With HSEsol, we obtain for AlB₇Sb₈ [Imm2, No. 44] (remark: doubtful: it includes the strain energy of another functional's geometry) an energy relative to the composition-weighted average of AlSb and BSb in their P42/mnm forms of 111.7 meV atom⁻¹.